Simulation summary

crystal  space group  theory  result
ordered Cd₀.₆Hg₀.₄S  Imm2, orthorhombic  Stillinger-Weber (force field)  Hill-averaged shear modulus G_H 33.81 GPa; VRH Young's modulus 86.23 GPa; Voigt-Reuss-Hill Poisson ratio ν_VRH 0.275; isotropic aggregate V_P 4.269 km/s; transverse sound velocity v_t of the polycrystalline aggregate 2.378 km/s; Debye temperature from elastic wave velocities 269.8 K
gold copper gallium oxide AuCuGa₂O₄  P6̄m2, hexagonal  MACE-MPA-0+D3(BJ) (machine-learned potential)  Hill-averaged shear modulus G_H 48.54 GPa; VRH Young's modulus 130.2 GPa; elastic stiffness constant C11 200.2 GPa; elastic stiffness constant C12 79.42 GPa; elastic stiffness constant C13 89.63 GPa; elastic stiffness constant C33 350.8 GPa
TaW₂Mo intermetallic  Immm, orthorhombic  PET-OMat-S (machine-learned potential)  Hill-averaged shear modulus G_H 107.2 GPa; VRH Young's modulus 283.0 GPa; Voigt-Reuss-Hill Poisson ratio ν_VRH 0.319; isotropic aggregate V_P 4.992 km/s; transverse sound velocity v_t of the polycrystalline aggregate 2.572 km/s; Debye temperature from elastic wave velocities 336.8 K
TiCuAl intermetallic  P6̄m2, hexagonal  PET-OMat-S (machine-learned potential)  Hill-averaged shear modulus G_H 67.50 GPa; VRH Young's modulus 168.7 GPa; elastic stiffness constant C11 221.2 GPa; elastic stiffness constant C12 70.76 GPa; elastic stiffness constant C13 68.66 GPa; elastic stiffness constant C33 161.8 GPa
W₂Mo₈Cr intermetallic  C2/m, monoclinic  MACE-MPA-0 (machine-learned potential)  Hill-averaged shear modulus G_H 119.5 GPa; VRH Young's modulus 318.2 GPa; Voigt-Reuss-Hill Poisson ratio ν_VRH 0.331; isotropic aggregate V_P 6.387 km/s; transverse sound velocity v_t of the polycrystalline aggregate 3.208 km/s; Debye temperature from elastic wave velocities 430.2 K
NbW₂Mo intermetallic  Fm3̄m, cubic  PET-OMAD-S (machine-learned potential)  Hill-averaged shear modulus G_H 91.15 GPa; VRH Young's modulus 243.8 GPa; elastic stiffness constant C11 387.8 GPa; elastic stiffness constant C12 180.5 GPa; elastic stiffness constant C44 83.64 GPa; Voigt-Reuss-Hill Poisson ratio ν_VRH 0.337
ordered TiV₂Mo₀.₅W₀.₅Si₂  Cm, monoclinic  PET-OMAD-S (machine-learned potential)  Hill-averaged shear modulus G_H 49.50 GPa; VRH Young's modulus 135.7 GPa; maximum zone-centre vibrational frequency of the computational cell 408.9 cm⁻¹; excess enthalpy over a mechanical mixture of Amm2 TiV₂WSi₂ and Amm2 TiV₂MoSi₂ -0.091 meV/atom; Voigt-Reuss-Hill Poisson ratio ν_VRH 0.370; isotropic aggregate V_P 5.876 km/s
Mg3Y2  P4/mmm  PET-MAD-S 1.6 (machine-learned potential)  Hill-averaged shear modulus G_H 21.29 GPa; VRH Young's modulus 54.17 GPa; elastic stiffness constant C11 51.08 GPa; elastic stiffness constant C12 32.99 GPa; elastic stiffness constant C13 34.22 GPa; elastic stiffness constant C33 51.56 GPa
potassium gold telluride KAuTe₂  P4/mbm, tetragonal  PBEsol  Hill-averaged shear modulus G_H 9.23 GPa; VRH Young's modulus 23.94 GPa; elastic stiffness constant C11 22.23 GPa; elastic stiffness constant C12 12.22 GPa; elastic stiffness constant C13 13.25 GPa
BaSr2Ca4  P3m1  PET-MAD-S 1.6 (machine-learned potential)  Hill-averaged shear modulus G_H 7.97 GPa; VRH Young's modulus 19.79 GPa; elastic stiffness constant C11 22.75 GPa; elastic stiffness constant C12 10.08 GPa; elastic stiffness constant C13 3.90 GPa; elastic stiffness constant C33 33.74 GPa
Hg4Zn5CdS6Te4  Cm  Stillinger-Weber (force field)  Hill-averaged shear modulus G_H 25.70 GPa; VRH Young's modulus 68.93 GPa; maximum zone-centre vibrational frequency of the computational cell 422.1 cm⁻¹; excess enthalpy over a mechanical mixture of R3m Hg₂Cd₃S₃Te₂ and R3m Hg₂Zn₃S₃Te₂ 1.726 meV/atom; Voigt-Reuss-Hill Poisson ratio ν_VRH 0.341; isotropic aggregate V_P 4.102 km/s
lead cadmium telluride Pb₂CdTe₃  Immm, orthorhombic  PET-OMat-S (machine-learned potential)  Hill-averaged shear modulus G_H 15.87 GPa; VRH Young's modulus 41.96 GPa; Voigt-Reuss-Hill Poisson ratio ν_VRH 0.322; isotropic aggregate V_P 2.825 km/s; transverse sound velocity v_t of the polycrystalline aggregate 1.448 km/s; Debye temperature from elastic wave velocities 150.2 K